DFT results

Task: estimate the DFT (r2SCAN) result for YScAl₂O₆ [R32, no. 155] (remark: doubtful: the cell and its end members may not have kept one structure).
Answer: formation energy referenced to the R3̄c phases of YAlO₃ and ScAlO₃ 15.20 meV/atom